Calculated properties

AlAs in F-43m, in shear on (111) along [-1-12], other stresses relaxed by r²SCAN (remark: past the first instability in r2SCAN) → stiffness of the softest long-wavelength acoustic wave (at 31.5% shear strain) -3.8 GPa
hydrolytic cleavage of the B–N bond of the BN cluster B(NH2)2-NHB(NH2)2 in aqueous solution, in neat water with 3 additional explicit waters, associative route by PBE0-D3(BJ)/SMD//B3LYP-D4 (remark: this method missed its lab check) → Gibbs energy of the reactant complex relative to the separated reactants (25 °C) 7.4 kJ/mol, Gibbs energy of the first transition state relative to the separated reactants (B-O forms, 25 °C) 90.4 kJ/mol, Gibbs energy of the first intermediate relative to the separated reactants (adduct, 25 °C) 11.4 kJ/mol, Gibbs energy of the second intermediate relative to the separated reactants (adduct, 25 °C) 38.9 kJ/mol, Gibbs energy of the third intermediate relative to the separated reactants (adduct, 25 °C) 32.7 kJ/mol, Gibbs energy of the fourth transition state relative to the separated reactants (B-N breaks, 25 °C) 34.4 kJ/mol
monoclinic O2Zr, Cr-for-Zr substitution by DD-RSH-CAM (remark: this method missed its lab check on levels) → zero phonon line (hole capture at charge -2) 4.87 eV, relaxation energy (hole capture at charge -2) 2.23 eV, mean phonon energy (hole capture at charge -2) 50 meV, lower bound on the Huang Rhys factor (hole capture at charge -2) 44.7, classical barrier to nonradiative capture (hole capture at charge -2) 0.78 eV, emission peak if radiative (hole capture at charge -2) 2.64 eV
gaseous AsOBr, name: bromooxoarsenic by binary-encounter-Bethe (BEB) theory on G0W0 levels//ωB97X-D3(BJ) (remark: not checked against measurements) → electron-impact ionization rate coefficient (Maxwellian electrons, kT = 2 eV) 2.3e-16 m³/s, electron-impact ionization rate coefficient (Maxwellian electrons, kT = 3 eV) 2e-15 m³/s, electron-impact ionization rate coefficient (Maxwellian electrons, kT = 5 eV) 1.3e-14 m³/s, electron-impact ionization rate coefficient (Maxwellian electrons, kT = 10 eV) 6.8e-14 m³/s
AsGa, pair made of an O-for-As substitution and an As antisite on the Ga site, charge 0, spin 1/2, about C3v symmetry, nucleus: As with 3 As at 2.49 Å, part of the defect and with the most spin by r²SCAN on HSE06 geometries (remark: this charge is never the stable one; the cell is far too small for this state) → quadrupole coupling eQVzz/h of ⁷⁵As -134 MHz, net spin on the atom (in its Voronoi cell) 0.076 electrons
O2Si in P4_2/mnm, tetragonal, rutile-type structure, uniaxial tension along [001], other stresses relaxed by RPBE → true tensile stress (at 15% tensile strain) 48.8 GPa
gaseous Co(OAc)3, name: tris(acetato)cobalt by PBE0-D3(BJ)//ωB97X-D3(BJ) (remark: not checked against measurements) → vertical ionization energy 8.93 eV, adiabatic ionization energy 8.75 eV, vertical electron affinity 1.08 eV, adiabatic electron affinity 3.25 eV
magnesium at the coincidence-lattice interface of molybdenum (110) with the (0001) face of β-phase Si3N4, areal solute density 1/1.05 nm⁻², commensurate 15:2 surface cells, θ = 19.5°, ε(Si3N4) = 3.6%, 1.5% by RPBE (remark: the same calculation in r2SCAN missed its lab check; an idealized interface, with no sites tried inside the Si3N4; the fracture surfaces are metastable; the parted face has a broken bond, near which the guest sits; includes a transfer of charge that parted faces wouldn't have) → Rice-Wang change in the work of separation per solute atom (negative if embrittling) (solute on the Si3N4 fracture surface) -2.53 eV
diamond (C), pair made of a substitutional Si atom and a substitutional N atom, charge 0, spin 1/2, about Cs symmetry, nucleus: N with 2 C at 1.44 Å and 1 Si at 1.65 Å, part of the defect, 2.04 Å from the atom with the most spin by HSE06 (remark: the sign means little, as η is near 1) → quadrupole coupling eQVzz/h of ¹⁴N -4.09 MHz, field-gradient asymmetry η 0.94
hydroxyl-covered β-Ga2O3(010) slab with 5.8 terminal and 5.8 bridging OH per nm² of surface, O atom (bonded to H and C; donating an H bond to O) of intact adsorbed HCOOH, adsorbate coverage of 0.73 per nm² by r²SCAN ΔSCF on r²SCAN+rVV10 geometries (remark: its lab check passed, but had no case like this; partly dissociated, with a bond stretched by over 18%; at best metastable, as a reacted form is lower) → core-level O 1s binding energy (from the vacuum level of the adsorbate-free surface, calibrated to one measured line) 538.29 eV, core-level O 1s binding-energy shift (relative to the substrate's own line) 2.55 eV, initial-state part of the O 1s shift (relative to the substrate's own line) 1.29 eV, final-state (screening) part of the O 1s shift (relative to the substrate's own line) 1.26 eV
HfO4Si in I4_1/amd, tetragonal, pair made of an interstitial H atom and an Al-for-Si substitution, charge -1, spin 1/2, about C1 symmetry, nucleus: O with 1 Si at 1.64 Å and 2 Hf at 2.15 to 2.19 Å, 2.1 Å from the atom with the most spin by HSE06 (remark: this charge is never the stable one) → isotropic ¹⁷O hyperfine coupling a -36.2 MHz, axial ¹⁷O hyperfine coupling b (A∥ = a + 2b) -9.08 MHz, quadrupole coupling eQVzz/h of ¹⁷O -2.86 MHz, field-gradient asymmetry η 0.84, net spin on the atom (in its Voronoi cell) 0.051 electrons, net s spin on the atom (in its PAW sphere) 0.004 electrons
short-circuited W(110)/Pca2_1-ZrO2(001)/W(110) heterostructure, 8 cation planes thick, bcc W strained to fit the film, abrupt single-domain model, polarization counted from cubic fluorite, with 1 O added for each outermost cation at its top interface, at the top electrode by PBEsol on r²SCAN+rVV10 geometries (remark: the same calculation in r2SCAN+rVV10 missed its lab check; includes any change in the interface's bonding) → change in the electron barrier on polarization switching (pointing away from the electrode minus toward it) 0.52 eV